Simulation summary

[rev-vdW-DF2] WMoO6 (Pmn21, orthorhombic), two-dimensional crystal, 2 layers: conduction-band effective mass = 0.49 m_e